DFT results

Within r2SCAN+rVV10, a surface Si atom (bonded to 3 N, and to Ru of the adsorbate; 0.2 Å below the adsorbate-free surface's top heavy atom) beside intact adsorbed RuCp2 on bare β-Si3N4(0001) (coverage 0.67 per nm²) (remark: the surface is metastable, as it has a lower form; partly dissociated, with a bond stretched by over 18%) is found to have a shortest Si–N bond of 1.72 Å, a maximum Si–N bond length of 1.84 Å and a surface–adsorbate Si–Ru bond length of 2.36 Å.

Within r2SCAN+rVV10, a Si atom (bonded to 2 N and 2 C) of intact adsorbed SiMe2(NMe2)2 on bare Si0.5Ge0.5(100), with buckled dimers (p(2×2)) (coverage 0.82 per nm²) (remark: one random arrangement of the alloy; at best metastable, as a reacted form is lower) is found to have a shortest Si–N bond of 1.72 Å, a maximum Si–N bond length of 1.88 Å, a r(Si-C) of 1.85 Å and a Δz above the uppermost heavy atom of the adsorbate-free surface of 2.5 Å.